The reaction [C2H5O]* + Ru(EtCp)2 → EtCp* + [C2H5O]Ru(EtCp) (Ru(EtCp)2 = bis(ethylcyclopentadienyl)ruthenium) at a full inhibitor layer of ethanol (bound by EtOH → C2H5O* + ½ H2; 4.7 per nm²) on clean Cu(111) surface (A = 1.48 nm² per cell) was studied in rev-vdW-DF2//r²SCAN+rVV10 (remark: not checked against measurements), where its overall energy change of reaction from isolated reactants to isolated products equals 2.16 eV. The reaction Hf* + 4 Cl* + 4 HNMe2(g) → Hf vacancy + Hf(NMe2)4(g) + 4 HCl(g) at a top Hf atom (originally bonded to 4 O and 3 Cl) on Cl-terminated m-HfO2(-111) (9.2 Cl nm⁻²) (surface area of 1.31 nm² per cell) was studied in rev-vdW-DF2//r²SCAN+rVV10 (remark: r2SCAN+rVV10 missed its lab check on which materials etch; includes the strain of a crowded layer; may include a rearrangement of the surface), where its net reaction energy per atom removed equals 4.51 eV. Within LAK on r²SCAN geometries, an H atom (of a hydroxyl; nearest O at 1.006 and 1.57 Å; its O has Ga at 1.84 Å (which has 4 O), Ga at 1.87 Å (5 O)) at interstitial H (charge +1; as a hydroxyl; nearest metals Ga at 2.3 Å, Ga at 2.4 Å, Ga at 2.4 Å, Ga at 2.8 Å and Ga at 3.0 Å) in Ga2O3 in the amorphous state (remark: such values missed their lab check, which had only other elements; a learned potential made the glass) is found to have a C_Q(²H) of 0.174 MHz and an asymmetry parameter η of the electric field gradient tensor of 0.12. The reaction [C2H3O2]* + RuCp2 → C5H5* + [C2H3O2]Ru(C5H5)* (RuCp2 = bis(cyclopentadienyl)ruthenium) at a full inhibitor layer of acetic acid (bound by AcOH → C2H3O2* + ½ H2; 7.6 per nm²) on clean Ru(0001) surface (10 Pa gas pressure, 1.57 nm² cell) was studied in transition-state theory on optB88-vdW//r²SCAN+rVV10 (remark: not checked against measurements; from a constrained structure, not a true saddle; the final products' energy is unknown; with estimated vibrations), where its base-10 logarithm of the per-site net rate in s⁻¹ at 150 °C, assuming no competing reactions equals -67.8, its base-10 logarithm of the per-site net rate in s⁻¹ at 250 °C, assuming no competing reactions equals -54.9 and its base-10 logarithm of the per-site net rate in s⁻¹ at 350 °C, assuming no competing reactions equals -46.1. Within r²SCAN+rVV10, a Hf atom (in HfI3; bonded to 3 I, and to 2 O of the surface) of the adsorbed product of the step O-H* + HfI4 → O-HfI3* + HI on α-cristobalite SiO2 (101) with silanol number αOH = 4.9 nm⁻² (single silanols) (areal coverage of 0.61 per square nanometer) (remark: the product may have lower forms) is found to have a shortest Hf–I bond length of 2.71 Å, a max. Hf-I bond distance of 2.77 Å, a distance from Hf to the nearest surface O atom of 1.91 Å, a longest Hf–O(surf) bond length of 2.35 Å and a height z (z = 0 at the top heavy atom of the adsorbate-free surface) of 1.2 Å. Within r²SCAN+rVV10, gadolinium-doped ZrO2 in the polar Pca2_1 phase, Gd on 12.5% of cation sites with compensating V_O on 3.12% of O sites ((111) growth plane, 0% biaxial strain, disorder represented by a single quasi-random Zr28Gd4O62 supercell) (remark: a more distorted form of the stress-free polar phase is lower) is found to have an effective coordination of Gd atoms of 6.9, an average bond distance of Gd to its bonded neighbors of 2.332 Å, an effective coordination of Zr atoms of 6.5, an average bond distance of Zr to its bonded neighbors of 2.138 Å, an effective coordination of O atoms of 3.3 and an average bond distance of O to its bonded neighbors of 2.152 Å. The metal atom (of those within 4 Å) whose 1s level changes most at an O vacancy (charge +2) in low-density amorphous structure of InGaZnO4 at 5.53 grams per cubic centimetre was studied in LAK ΔSCF on r²SCAN geometries (remark: not checked against measurements; a learned potential made the glass; some sites include a lasting rearrangement of the glass), where its 1σ scatter in ΔEB(Ga 2p) over 10 sites where the atom is Ga equals 0.34 eV, its 1σ scatter in ΔEB(In 3d) over 14 sites where the atom is In equals 0.27 eV and its 1σ scatter in ΔEB(Zn 2p) over 8 sites where the atom is Zn equals 0.22 eV. one Mg atom on free-standing monolayer 1T-ZrS2 with two S vacancies, one in each face and as close as they can be (where it lands) was studied in r²SCAN+rVV10 (remark: the spin state depends on the k-mesh), where its Mg magnetic moment (Hirshfeld) equals 0.00 Bohr magnetons and its total spin moment of the cell equals 0 Bohr magnetons. HCOOH(ads) on surface-fluorinated α-phase Al2O3(0001) with 15.3 bridging F per 100 Å² (non-dissociative adsorption, θ = 0.73 nm⁻²) was studied in r²SCAN+rVV10, where its closest nonbonded contact between adsorbate O and surface Al equals 3.26 Å, its largest C-O bond length change, adsorbed minus free molecule equals -0.005 Å, its largest O-H bond length change, adsorbed minus free molecule equals 0.001 Å and its largest C-H bond length change, adsorbed minus free molecule equals 0.000 Å. Within r2SCAN, the (210) face of Al (aluminum) (Fm-3m, cubic) (16.1 Å thick slab, relaxed (1×1) surface, cleaved between atomic layers 0.89 Å apart) is found to have a vacuum work function of 4.31 eV. In experiments on Al (Fm-3m), the work function is 4.08 eV (approximate, electrode metal). Within DD-PBE0 on HSE06 geometries, the cobalt interstitial (Co_i) in wurtzite gallium nitride (P63mc, hexagonal) (charge +2, spin 3/2, about C3v symmetry, nucleus: Ga with 4 N at 1.93 to 2.00 Å, 4.04 Å from the atom with the most spin, mean of 3 alike) is found to have a ⁶⁹Ga nuclear quadrupole coupling eQV_zz/h of 15.9 MHz and a N↑ − N↓ in the atom's Voronoi cell of 0.005 electrons. MoSi2 thermal ALD with alternating Mo(CO)6 and SiH3Cl pulses, Mo(CO)6 first, on Si-terminated tetragonal MoSi2(112) (doses: 10 Pa for 2 s then 100 Pa for 10 s, with 5 s purges) was studied in a mean-field microkinetic model on r²SCAN+rVV10//rev-vdW-DF2 (worse than guessing on published processes) (remark: this model missed its lab check; the model has no sink for the precursor's carbon, so any that stays limits growth; saturation is unsure, as dense layers rebuild the surface; no growth of MoSi2; that may be false, as this functional puts deposition too far uphill), where its net growth per cycle (GPC) of Mo at 100 °C equals 0.00 atoms/nm², its net growth per cycle (GPC) of Si at 100 °C equals 0.00 atoms/nm², its net growth per cycle (GPC) of Mo at 200 °C equals 0.00 atoms/nm², its net growth per cycle (GPC) of Si at 200 °C equals 0.00 atoms/nm², its net growth per cycle (GPC) of Mo at 300 °C equals 0.00 atoms/nm² and its net growth per cycle (GPC) of Si at 300 °C equals 0.0093 atoms/nm². Within PBE0-D3(BJ)//ωB97X-D3(BJ), the gas-phase EI fragmentation pathway MoCl(CO)2 + e⁻ → [MoCl(CO)]⁺ + CO + 2e⁻ (remark: not checked against measurements; a ground state's spin is unsure) is found to have a 0 K thermochemical limit for the reaction of 9.51 eV. Within r²SCAN+rVV10, centrosymmetric orthorhombic (Pbcn) HfO2 with Zr dopants on 75% of the metal sites (unstressed, disorder represented by a single Zr24Hf8O64 quasirandom cell) is found to have a volume per cation of 36.76 Å3. the reaction RuCl2(NH2)(g) + e⁻ → RuCl2⁻(g) + NH2(g) was studied in B2GP-PLYP-D3(BJ)//ωB97X-D3(BJ) (remark: not checked against measurements), where its 0 K thermochemical limit for the reaction equals -0.36 eV. the Si vacancy on Si-terminated fluorite NiSi2(111) (unreconstructed, termination with the lowest surface energy) was studied in PBEsol (remark: not checked against measurements; which defect holds an off-stoichiometry is unsure; this ideal face wouldn't be stable in equilibrium), where its ΔEf^eff vs. stoichiometric bulk at 300 °C equals 0.77 eV.